formula  system  functional  remark  mean energy of the second-lowest majority-spin V d level in the conduction band relative to the VBM [eV]  bottom of the second-lowest majority-spin V d level in the conduction band above the valence band edge [eV]  top of the second-lowest majority-spin V d level in the conduction band above the valence band edge [eV]  occupied fraction of the second-lowest majority-spin V d-like level in the CB [%]  on-site V contribution to the second-lowest majority-channel V d state in the conduction band [%]
heavily vanadium-doped 3C-SiC (F-43m) with 1.56% silicon-site substitution (7.6×10²⁰ cm⁻³)  periodic array of neutral dopants, at the undoped r2SCAN lattice, site symmetry -42m, no spin-orbit coupling  r²SCAN  not checked against measurements; another form is close in energy, and other methods may prefer it  2.98  2.46  3.59  0.0  40